DFT results

compound; system; method; remark; initial-state In 1s core-level shift (CLS) from the mean In binding energy in the defect-free film [eV]; initial-state chemical shift of the In 1s XPS binding energy from the same atom's defect-free value [eV]
amorphous In-Zn oxide (In:Zn = 2:1); "In atom (bonded to 6 O; 2.60 Å from the defect) at interstitial H (charge +1; as a hydroxyl; nearest metals In at 2.6 Å, In at 2.6 Å, Zn at 2.7 Å, Zn at 2.8 Å and Zn at 3.0 Å)"; r²SCAN; "not checked against measurements; a learned potential made the glass; includes a lasting rearrangement of the glass; without the cell's charged background, about 0.2 eV higher per unit of positive charge; with the core hole its sign may differ"; 0.36; 0.27
amorphous InGaZnO4 (cooled at 3 K/ps); "In atom (bonded to 6 O; 2.94 Å from the defect) at interstitial H (charge -1; as H on metal; nearest metals Zn at 1.5 Å, Ga at 2.5 Å, Ga at 2.7 Å, In at 2.9 Å and Ga at 3.0 Å)"; r²SCAN; "not checked against measurements; a learned potential made the glass; usually not the lowest form at this charge; includes a lasting rearrangement of the glass; without the cell's charged background, about 0.2 eV higher per unit of positive charge; with the core hole its sign may differ"; -0.20; -0.04
amorphous 5:1:3 indium-gallium-zinc oxide; "In atom (bonded to 6 O; to 5 O without the defect; 3.03 Å from the defect) at interstitial H (charge -1; as a hydroxyl; nearest metals In at 2.4 Å, In at 2.6 Å, In at 2.6 Å, Ga at 2.7 Å and In at 3.0 Å)"; r²SCAN; "not checked against measurements; a learned potential made the glass; the structure isn't a minimum in HSE06; it may ionize in a larger cell; metals trap two of the electrons, and in HSE06 such forms are almost never as stable as charge +1; without the cell's charged background, about 0.2 eV higher per unit of positive charge; with the core hole its sign may differ"; 0.08; -0.07
amorphous In-Ga oxide (In:Ga = 2:1); "In atom (bonded to 6 O; 3.38 Å from the defect) at an O vacancy (charge +2; the missing O was bonded to 2 In and 1 Ga; nearest metals Ga at 1.8 Å, In at 2.5 Å, In at 2.6 Å, In at 2.9 Å and In at 3.4 Å)"; r²SCAN; "not checked against measurements; a learned potential made the glass; includes a lasting rearrangement of the glass; without the cell's charged background, about 0.2 eV higher per unit of positive charge; with the core hole its sign may differ"; 0.10; 0.15
amorphous 5:1:6 indium-gallium-zinc oxide; "In atom (bonded to 4 O and 1 H; to 4 O without the defect; 2.03 Å from the defect) at an O vacancy holding one H (charge -1; as H on metal; the missing O was bonded to 2 In and 2 Zn; nearest metals Zn at 1.9 Å, In at 2.1 Å, In at 2.1 Å, Zn at 2.5 Å and In at 3.2 Å)"; r²SCAN; "not checked against measurements; a learned potential made the glass; it may ionize in a larger cell; metals trap two of the electrons, and in HSE06 such forms are almost never as stable as charge +1; without the cell's charged background, about 0.2 eV higher per unit of positive charge; with the core hole its sign may differ"; 0.62; 0.39
amorphous 1:1:4 indium-gallium-zinc oxide; "In atom (bonded to 5 O; 2.58 Å from the defect) at interstitial H (charge -1; as a hydroxyl; nearest metals Ga at 2.5 Å, In at 2.5 Å, In at 2.6 Å, In at 2.7 Å and Zn at 2.8 Å)"; r²SCAN; "not checked against measurements; a learned potential made the glass; it may ionize in a larger cell; metals trap two of the electrons, and in HSE06 such forms are almost never as stable as charge +1; includes a lasting rearrangement of the glass; without the cell's charged background, about 0.2 eV higher per unit of positive charge; with the core hole its sign may differ"; 0.04; -0.04
amorphous InGaO_x (In/Ga = 3/1); "In atom (bonded to 6 O; 2.81 Å from the defect) at an O vacancy holding two H (charge 0; as two H on metals; the missing O was bonded to 1 In and 2 Ga; nearest metals Ga at 1.9 Å, Ga at 2.0 Å, In at 2.3 Å, In at 3.2 Å and Ga at 3.2 Å)"; r²SCAN; "not checked against measurements; a learned potential made the glass; with the core hole its sign may differ"; 0.39; 0.14
amorphous 2:3:1 indium-gallium-zinc oxide; "In atom (bonded to 6 O; to 5 O without the defect; 3.76 Å from the defect) at interstitial H (charge -1; as H on metal; nearest metals Ga at 1.5 Å, Ga at 1.9 Å, Ga at 3.1 Å, Ga at 3.6 Å and In at 3.8 Å)"; r²SCAN; "not checked against measurements; a learned potential made the glass; usually not the lowest form at this charge; includes a lasting rearrangement of the glass; without the cell's charged background, about 0.2 eV higher per unit of positive charge; with the core hole its sign may differ"; 0.10; -0.32
amorphous In-Ga-Zn oxide (In:Ga:Zn = 1:3:2); "In atom (bonded to 5 O; 2.60 Å from the defect) at interstitial H (charge +1; as a hydroxyl; nearest metals Zn at 2.4 Å, Zn at 2.5 Å, In at 2.6 Å, Zn at 2.7 Å and Zn at 3.0 Å)"; r²SCAN; "not checked against measurements; a learned potential made the glass; without the cell's charged background, about 0.2 eV higher per unit of positive charge; with the core hole its sign may differ"; 0.11; 0.30
amorphous 4:2:3 indium-gallium-zinc oxide; "In atom (bonded to 6 O; 3.76 Å from the defect) at interstitial H (charge -1; as a hydroxyl; nearest metals In at 2.6 Å, In at 2.7 Å, In at 3.0 Å, Zn at 3.0 Å and In at 3.2 Å)"; r²SCAN; "not checked against measurements; a learned potential made the glass; metals trap two of the electrons, and in HSE06 such forms are almost never as stable as charge +1; without the cell's charged background, about 0.2 eV higher per unit of positive charge; with the core hole its sign may differ"; -0.02; 0.07
amorphous 2:1:2 indium-gallium-zinc oxide; "In atom (bonded to 6 O; 3.73 Å from the defect) at an O vacancy (charge +2; the missing O was bonded to 2 In and 2 Zn; nearest metals Zn at 1.8 Å, In at 2.3 Å, Zn at 2.9 Å, In at 2.9 Å and Zn at 3.2 Å)"; r²SCAN; "not checked against measurements; a learned potential made the glass; without the cell's charged background, about 0.2 eV higher per unit of positive charge; with the core hole its sign may differ"; -0.15; -0.16
amorphous 3:1:2 indium-gallium-zinc oxide; "In atom (neighbours O at 2.12, 2.12, 2.20 and 2.20 Å; H at 1.84 Å; nearest metal Ga at 3.19 Å; 1.84 Å from the defect) at an O vacancy holding two H (charge +2; as one H on metal and a hydroxyl; the missing O was bonded to 2 In, 1 Ga and 1 Zn; nearest metals In at 2.0 Å, In at 2.2 Å, Ga at 2.2 Å, Zn at 2.9 Å and Ga at 3.4 Å)"; r²SCAN; "not checked against measurements; a learned potential made the glass; without the cell's charged background, about 0.2 eV higher per unit of positive charge; with the core hole its sign may differ"; 0.67; 0.61
amorphous InZnO_x (In/Zn = 5/1); "In atom (bonded to 6 O; 3.28 Å from the defect) at interstitial H (charge -1; as H on metal; nearest metals In at 1.8 Å, In at 2.6 Å, In at 2.7 Å, In at 3.0 Å and In at 3.1 Å)"; r²SCAN; "not checked against measurements; a learned potential made the glass; usually not the lowest form at this charge; without the cell's charged background, about 0.2 eV higher per unit of positive charge; with the core hole its sign may differ"; -0.37; 0.06
amorphous In-Ga-Zn oxide (In:Ga:Zn = 1:1:2); "In atom (with a share of the trapped electrons; neighbours O at 2.11, 2.21, 2.31 and 2.52 Å; nearest metal Ga at 2.56 Å; 3.98 Å from the defect) at interstitial H (charge -1; as a hydroxyl; nearest metals Ga at 2.5 Å, In at 2.7 Å, Ga at 2.8 Å, In at 3.0 Å and Zn at 3.1 Å)"; r²SCAN; "not checked against measurements; a learned potential made the glass; the structure isn't a minimum in HSE06; metals trap two of the electrons, and in HSE06 such forms are almost never as stable as charge +1; includes a lasting rearrangement of the glass; without the cell's charged background, about 0.2 eV higher per unit of positive charge; with the core hole its sign may differ"; 0.56; 0.57
amorphous 2:1:3 indium-gallium-zinc oxide; "In atom (with a share of the trapped electrons; neighbours O at 2.07, 2.19, 2.24 and 2.34 Å; nearest metal In at 2.98 Å; 3.42 Å from the defect) at an O vacancy holding one H (charge -1; as H on metal; the missing O was bonded to 2 In and 1 Zn; nearest metals Zn at 1.8 Å, In at 2.1 Å, In at 2.3 Å, In at 3.3 Å and In at 3.4 Å)"; r²SCAN; "not checked against measurements; a learned potential made the glass; metals trap two of the electrons, and in HSE06 such forms are almost never as stable as charge +1; includes a lasting rearrangement of the glass; without the cell's charged background, about 0.2 eV higher per unit of positive charge; with the core hole its sign may differ"; 0.20; 0.34
In2O3 in the amorphous state; "In atom (with a share of the trapped electrons; neighbours O at 2.09, 2.20 and 2.27 Å; nearest metal In at 3.09 Å; 1.62 Å from the defect) at an O vacancy (charge 0; the missing O was bonded to 4 In; nearest metals In at 1.6 Å, In at 2.1 Å, In at 2.1 Å and In at 2.7 Å)"; r²SCAN; "not checked against measurements; a learned potential made the glass; it may ionize in a larger cell; with the core hole its sign may differ"; 0.46; 0.10
amorphous 1:3:6 indium-gallium-zinc oxide; "In atom (bonded to 6 O; 3.67 Å from the defect) at interstitial H (charge -1; as H on metal; nearest metals Zn at 1.7 Å, Zn at 1.7 Å, Zn at 2.9 Å, Ga at 3.0 Å and Zn at 3.3 Å)"; r²SCAN; "not checked against measurements; a learned potential made the glass; usually not the lowest form at this charge; includes a lasting rearrangement of the glass; without the cell's charged background, about 0.2 eV higher per unit of positive charge; with the core hole its sign may differ"; -0.15; 0.01
amorphous 10:1:1 indium-gallium-zinc oxide; "In atom (bonded to 5 O; 2.57 Å from the defect) at interstitial H (charge -1; as a hydroxyl; nearest metals Zn at 2.3 Å, Ga at 2.4 Å, In at 2.6 Å, In at 2.6 Å and In at 2.9 Å)"; r²SCAN; "not checked against measurements; a learned potential made the glass; it may ionize in a larger cell; metals trap two of the electrons, and in HSE06 such forms are almost never as stable as charge +1; includes a lasting rearrangement of the glass; without the cell's charged background, about 0.2 eV higher per unit of positive charge; with the core hole its sign may differ"; -0.01; 0.18
amorphous InZnO_x (In/Zn = 1/3); "In atom (bonded to 6 O; 2.98 Å from the defect) at interstitial H (charge -1; as a hydroxyl; nearest metals Zn at 2.2 Å, In at 2.4 Å, Zn at 2.5 Å, In at 2.6 Å and Zn at 2.6 Å)"; r²SCAN; "not checked against measurements; a learned potential made the glass; it may ionize in a larger cell; metals trap two of the electrons, and in HSE06 such forms are almost never as stable as charge +1; includes a lasting rearrangement of the glass; without the cell's charged background, about 0.2 eV higher per unit of positive charge; with the core hole its sign may differ"; -0.30; -0.08
amorphous 4:1:1 indium-gallium-zinc oxide; "In atom (bonded to 6 O; 3.26 Å from the defect) at interstitial H (charge -1; as a hydroxyl; nearest metals Zn at 2.2 Å, In at 2.4 Å, In at 2.6 Å, Ga at 2.7 Å and Zn at 3.2 Å)"; r²SCAN; "not checked against measurements; a learned potential made the glass; the structure isn't a minimum in HSE06; metals trap two of the electrons, and in HSE06 such forms are almost never as stable as charge +1; includes a lasting rearrangement of the glass; without the cell's charged background, about 0.2 eV higher per unit of positive charge; with the core hole its sign may differ"; 0.05; 0.20
amorphous 2:1:1 indium-gallium-zinc oxide; "In atom (bonded to 5 O; 3.13 Å from the defect) at interstitial H (charge +1; as a hydroxyl; nearest metals In at 2.5 Å, Ga at 2.7 Å, In at 2.7 Å, In at 2.8 Å and In at 3.1 Å)"; r²SCAN; "not checked against measurements; a learned potential made the glass; without the cell's charged background, about 0.2 eV higher per unit of positive charge; with the core hole its sign may differ"; 0.22; 0.12
amorphous In-Zn oxide (In:Zn = 1:2); "In atom (bonded to 6 O; 2.66 Å from the defect) at interstitial H (charge +1; as a hydroxyl; nearest metals Zn at 2.5 Å, In at 2.5 Å, In at 2.7 Å, In at 2.7 Å and In at 2.8 Å)"; r²SCAN; "not checked against measurements; a learned potential made the glass; without the cell's charged background, about 0.2 eV higher per unit of positive charge; with the core hole its sign may differ"; -0.08; 0.15
amorphous InGaO_x (In/Ga = 1/1); "In atom (bonded to 7 O; to 6 O without the defect; 2.53 Å from the defect) at interstitial H (charge -1; as a hydroxyl; nearest metals Ga at 2.5 Å, Ga at 2.5 Å, Ga at 2.5 Å, In at 2.5 Å and Ga at 3.1 Å)"; r²SCAN; "not checked against measurements; a learned potential made the glass; metals trap two of the electrons, and in HSE06 such forms are almost never as stable as charge +1; includes a lasting rearrangement of the glass; without the cell's charged background, about 0.2 eV higher per unit of positive charge; with the core hole its sign may differ"; 0.59; 0.27